Simulation summary

## Ga2AlN2P in Imm2, #44, biaxial ε∥ = +0.5%, (100) plane
HSE06 results
cell length a: 3.377 Å
b: 10.18 Å
cell length c: 4.813 Å
theoretical density: 4.524 g/cm³
mean NN distance: 1.994 Å
shortest center-to-vertex distance in the Ga coordination polyhedron: 1.971 Å

## NbW2MoB4 in Amm2, #38
r2SCAN results
cell length a: 6.203 Å
b: 3.190 Å
cell length c: 8.546 Å
theoretical density: 11.78 g/cm³
mean NN distance: 2.092 Å

## ScPt2Zn3 in P6/mmm, #191, biaxial ε∥ = +1%, (0001) plane
r2SCAN results
cell length a: 5.154 Å
cell length c: 4.256 Å
theoretical density: 10.71 g/cm³
mean NN distance: 2.650 Å
shortest center-to-vertex distance in the Sc coordination polyhedron: 2.975 Å
d_max from Sc to its first coordination shell: 2.975 Å

## Mg4VPAs6 in Cm
r2SCAN results
cell length a: 7.164 Å
b: 12.29 Å
cell length c: 6.735 Å
theoretical density: 3.520 g/cm³
mean NN distance: 2.401 Å
conventional unit cell angle β: 90.76 °